Computed values

| Compound | Space group | System | Method | Remark | Substitution energy [eV] |
|---|---|---|---|---|---|
| SrAl4 | I4/mmm, No. 139 | substitutional In impurity at the Al site (4-fold site), 1 in 20 | PBE | doubtful: it includes the strain energy of another functional's geometry | 0.1 |
| rock salt SnSb | Fm-3m, No. 225 | substitutional Mg impurity at the Sn site, 1 in 16 | PBEsol | - | -0.2 |
| A15 Nb3Au | - | substitutional Pt impurity at the Au site, 1 in 8 | AM05 | doubtful: it includes the strain energy of another functional's geometry | -1.2 |
| TiSiC2 | P3m1 | N substituting for C (site 6 of 6), 1 in 24 | PBEsol | - | -2.7 |